* aqueous-phase [Ga(NH3)4(H2O)2]3+, oct., spin mult. 1: B3LYP-D4/C-PCM with no outer waters highest harmonic wavenumber 3805 cm-1
* am-In2O3, O atom (bonded to 4 In; 3.48 Å from the defect) at interstitial H (charge -1; as a hydroxyl; nearest metals In at 2.9 Å, In at 2.9 Å, In at 2.9 Å, In at 3.0 Å and In at 3.0 Å): r2SCAN (remark: such values missed their lab check; a learned potential made the glass; it may ionize in a larger cell; metals trap two of the electrons, and in HSE06 such forms are almost never as stable as charge +1; includes a lasting rearrangement of the glass) quadrupole coupling C_Q of ¹⁷O -1.93 MHz, field-gradient asymmetry η 0.76
* amorphous In-Ga-Zn-O (In:Ga:Zn = 2:1:1), O atom (bonded to 2 In and 1 Ga; 3.11 Å from the defect) at interstitial H (charge +1; as a hydroxyl; nearest metals In at 2.5 Å, Ga at 2.7 Å, In at 2.7 Å, In at 2.8 Å and In at 3.1 Å): r2SCAN (remark: such values missed their lab check; a learned potential made the glass) quadrupole coupling C_Q of ¹⁷O 4.29 MHz, field-gradient asymmetry η 0.41
* H at the Σ11 (113)[1-10] symmetric tilt grain boundary in fcc Al, most stable site, one solute atom per 0.93 nm²: r2SCAN shortest H-Al distance from the solute 1.74 Å, Bader charge of the H solute -1.08 e, Voronoi volume of the H solute 11.5 Å³
* CCHCHCHCCC(ads) → CCHCHCHC(ads) + C2(ads) on mixed-terminated (Al/Co) CoAl(110): optB88-vdW//rev-vdW-DF2 (remark: the same calculation in rev-vdW-DF2 missed its lab check) activation barrier from the adsorbed reactant 0.34 eV
* an adatom of H on free-standing monolayer MoS2 (2H) under 2% biaxial compression: HSE06 (remark: not checked against measurements) formation energy when neutral (from H2 gas) 1.68 eV
* In-Ga-O in the amorphous phase (In:Ga at. ratio 1:2), O atom (bonded to 1 In and 2 Ga; 2.86 Å from the defect) at interstitial H (charge +1; as a hydroxyl; nearest metals Ga at 2.5 Å, In at 2.6 Å, In at 2.6 Å, In at 2.9 Å and In at 2.9 Å): r2SCAN (remark: not checked against measurements; a learned potential made the glass; includes a lasting rearrangement of the glass; without the cell's charged background, about 0.2 eV higher per unit of positive charge; with the core hole its sign may differ) initial-state O 1s binding-energy shift (relative to its element's mean in the defect-free film) 0.12 eV, initial-state O 1s binding-energy shift (relative to the same atom without the defect) -0.03 eV
* beta-Si3N4, antimony atom occupying a silicon lattice site, spin magnetic moments of 0 and 1 μB in charge states +1 and 0, respectively: DD-r2SCAN (remark: one charge is never the lowest (negative U); such barriers missed their lab check, and real ones can be far lower) classical capture barrier from the configuration-coordinate curves (hole capture at charge 0) 1.77 eV, Marcus capture barrier (hole capture at charge 0) 1.31 eV